C substituting for Se in rock-salt MgSe [Fm-3m] (1 in 27) was studied in r2SCAN meta-GGA, where its ΔE_sub equals 6.8 eV.

Within vdW-DF2, the Al(Sn) defect (next to 2 Si and 2 Sn) in Sn4Ge3Si9 [Pm] (1 in 8) (remark: doubtful: it includes the strain energy of another functional's geometry) is found to have a ΔE_sub of -0.7 eV.

The As(O) defect (site 1 of 5) in MgBaTe2O7 [Ama2] (1 in 28) was studied in HSE06 hybrid DFT, where its ΔE_sub equals 4.5 eV.

La substituting for Y (8-fold site) in Y3Pd2Ga [P4/mmm] (1 in 12) was studied in PET-OMAD-S (machine-learned potential), where its ΔE_sub equals 0.3 eV.

Within MACE-MPA-0 (machine-learned potential), the Au(Hf) defect (13-fold site) in Hf3Te2 [I4/mmm] (1 in 15) (remark: doubtful: it includes the strain energy of another functional's geometry) is found to have a ΔE_sub of 0.9 eV.

Within DFT (PBEsol), the S(Br) defect (next to 2 Th) in a sheet of ThSrBr6 (1 in 24) is found to have a ΔE_sub of 2.0 eV.

The Ga(Sn) defect in SnBiAgS4 [Imma] (1 in 4) was studied in DFT-LDA, where its ΔE_sub equals 0.0 eV.

Within r²SCAN+D3(BJ)-ATM, the Cl(O) defect (next to 2 Ru) in Ru2ZrBa3O9 [P6_3/mmc] (1 in 18) is found to have a ΔE_sub of 1.8 eV.

Zr substituting for La in LaYO3 [P-6m2] (1 in 6) was studied in r2SCAN meta-GGA, where its ΔE_sub equals 0.5 eV.

Within DFT-LDA, Br substituting for S (site 1 of 2) in Cs2Ni3S4 [P63/mmc] (1 in 16) (remark: doubtful: it includes the strain energy of another functional's geometry) is found to have a ΔE_sub of 0.7 eV.

Within vdW-DF3-opt1, the Hf(Y) defect in Ni5YB2 [Immm] (1 in 4) is found to have a ΔE_sub of 0.0 eV.

Within r²SCAN+rVV10, the Bi(Nb) defect in rock-salt niobium carbide (1 in 16) is found to have a ΔE_sub of 7.4 eV.

Within HSE06 hybrid DFT, the Al(Pt) defect (11-fold site) in Pt6LaGe3Si [P-6m2] (1 in 18) is found to have a ΔE_sub of 1.1 eV.

Within PET-OMat-S+D3(BJ) (machine-learned potential), the S(Se) defect (site 2 of 4) in BiSb3Se4Te2 [Cm] (1 in 12) is found to have a ΔE_sub of 0.0 eV.

The Hf(Al) defect in B2 ruthenium aluminide (1 in 16) was studied in vdW-DF3-opt2, where its ΔE_sub equals -0.4 eV.

Within r²SCAN+D3(BJ)-ATM, the Sb(Ir) defect in IrCa4O6 [R-3c] (1 in 4) (remark: doubtful: it includes the strain energy of another functional's geometry) is found to have a ΔE_sub of -2.4 eV.

Ti substituting for Zr (17-fold site) in Zr5CSb3 [P63/mcm] (1 in 20) was studied in HSE06 hybrid DFT, where its ΔE_sub equals 0.8 eV.

The P(As) defect in AlNa3As2 [Ibam] (1 in 16) was studied in DFT-LDA (remark: doubtful: it includes the strain energy of another functional's geometry), where its ΔE_sub equals 0.0 eV.

Within DFT (PBEsol), the Hf(Zr) defect in Zr2Mg [C2/m] (1 in 24) is found to have a ΔE_sub of 0.0 eV.

Within HSE06 hybrid DFT, the Mo(Ti) defect in Al3RhRu3Ti [P4mm] (1 in 4) (remark: doubtful) is found to have a ΔE_sub of 2.2 eV.

Within HSE06 hybrid DFT, the Hf(Ti) defect in Ti2GeO6 [P4_2/mnm] (1 in 8) is found to have a ΔE_sub of -0.8 eV.

The Sb(Mo) defect in Al5Mo [P6_322] (1 in 8) was studied in HSE06 hybrid DFT, where its ΔE_sub equals 4.6 eV.

Within HSE06 hybrid DFT, the Pt(Co) defect (14-fold site) in Al6Co5 [C2/m] (1 in 15) is found to have a ΔE_sub of -1.3 eV.

The Au(Pt) defect in PtRb3H5 [P4/mbm] (1 in 4) was studied in PET-OMat-S (machine-learned potential), where its ΔE_sub equals 1.4 eV.